With HSE06@PBE, we obtain for BaSrZr2O6 [Amm2] a computed band gap of 5.15 eV.

Calculations on orthorhombic BaTiO3 ((010) in-plane biaxial strain of +1.5%) with rigid-ion Morse (force field) (remark: doubtful) yield an energy relative to the unstrained cell of 6.025 meV/atom and a mean in-plane stress, positive in tension of 4.911 GPa.